r²SCAN on r²SCAN+rVV10 geometries gives the adsorbed product of the step O-H* + InMe3 → O-InMe2* + CH4 on α-quartz SiO2(10-10) with 7.6 vicinal silanols per nm² (coverage 0.76 per nm²) (remark: the product may have lower forms) an adsorption-induced vacuum level shift ΔE$_{vac}$ (relative to the surface without adsorbate) of -0.39 eV.